Computed values

compound	theory	remark	longest Hf-C bond length within the adsorbate [Å]	longest C-C bond length within the adsorbate [Å]
Hf(N(CH3)2)Cp adsorbed on Hf/N-terminated HfN(100)	rev-vdW-DF2	the program warned about an electronic state	2.54	1.44